With r2SCAN meta-GGA, we obtain for S substituting for Si at the coincidence interface of C54 TiSi2(001) with bcc Ta(110) (most stable site, one solute atom per 1.18 nm², matched at 6:15 surface cells, rotated by 10.7°, Ta strained by 1.6% and 0.2%, with a the shortest axis and c the longest) (remark: an idealized interface, with no sites tried inside the Ta) a shortest S-Ti distance from the solute of 2.44 Å, a shortest S-Ta distance from the solute of 2.55 Å, a shortest S-Si distance from the solute of 3.20 Å, a Bader charge of the S solute of -1.33 e and a Voronoi volume of the S solute of 16.5 Å³.